## O (space group P4_2/mnm, No. 136), under an applied pressure of 8 GPa
SOGGA results
net magnetization: 0.99 μ_B/atom

## Al8AsPS4 (space group Amm2)
DFT (PBEsol) results
heat of formation: -0.37 eV/atom

## Ag5Pd3 (space group Amm2), on the lattice of Ag5Cu3
DFT (PBEsol) results
average DOS within approximately ±0.2 eV of the Fermi level: 0.394 states/eV per atom

## NiAu6In2 (space group C2/m)
SevenNet-l3i5 (machine-learned potential) results
heat of formation: -0.11 eV/atom